Formula, Functional, Molybdenum-oxygen distance in the activated complex (bond being broken) [Å], "Absolute value of the transition-state imaginary frequency, frozen slab [cm⁻¹]", net adsorbate charge at the transition state from Bader analysis [e], Zero-point energy correction to the forward activation energy [eV]
MoO* → Mo* + O* on Mo(321), rev-vdW-DF2, 2.59, 78, -0.98, -0.02